Simulation summary

Calculations on Si-O cleavage by aqueous HO2⁻ (O-O bond preserved) in a Si(OH)F2-OSi(OH)3 cluster representing SiO2 (1 M etchant, 3 more waters treated explicitly, associative channel) with LC-ωPBE-D3(BJ)/SMD//B3LYP-D4 (remark: this method missed its lab check) yield an Int3 adduct free energy vs. free reactants (25 °C) of 6.1 kJ/mol and a Gibbs free energy of the product complex relative to the separated reactants at 25 °C of -38.2 kJ/mol. With ωB97M-V/C-PCM//B3LYP-D4, we obtain for Si–O bond scission in Si(OH)F2-OSiH3, a molecular model of SiO2, via acidic hydrolysis with H3O⁺ in water (1 M etchant, 2 more waters treated explicitly, associative channel) (remark: this method missed its lab check; probably too high, as the hydronium must stay beside the bond) an Int3 adduct free energy vs. free reactants (25 °C) of 78.4 kJ/mol, a free energy of the Si–O bond-breaking transition state TS4 relative to the isolated reactants at 25 °C of 80.9 kJ/mol and a Gibbs free energy of the product complex relative to the separated reactants at 25 °C of 50.5 kJ/mol. Calculations on the aqueous cleavage of the Si-O bond of Si(OH)F2-OSi(OH)3 (a cluster model of SiO2) by two HF (3 further explicit waters, etchant at 1 mol/L, its parts already together, associative path) with LC-ωPBE-D3(BJ)/SMD//B3LYP-D4 (remark: this method missed its lab check) yield an Int3 adduct free energy vs. free reactants (25 °C) of 3.4 kJ/mol, a relative Gibbs energy of intermediate 4 (adduct, 25 °C, separated reactants taken as zero) of -8.4 kJ/mol, a ΔG of TS5 (Si–O cleavage) vs. separated reactants at 25 °C of 13.6 kJ/mol and a Gibbs free energy of the product complex relative to the separated reactants at 25 °C of -0.2 kJ/mol. Calculations on the Si-N bond-breaking reaction in wet etching of silicon nitride (modeled as a Si(OH)F2-NHSiH3 cluster) by aqueous HF2⁻ with NH4⁺ (microsolvated by 3 additional H2O, c(preassociated etchant) = 1 mol/L, associative path) with PBE0-D3(BJ)/SMD//B3LYP-D4 (remark: this method missed its lab check) yield an Int3 adduct free energy vs. free reactants (25 °C) of -9.0 kJ/mol, a G(TS4) − G(separated reactants) for Si–N cleavage with H transfer at 25 °C of 8.5 kJ/mol and a Gibbs free energy of the product complex relative to the separated reactants at 25 °C of -40.0 kJ/mol.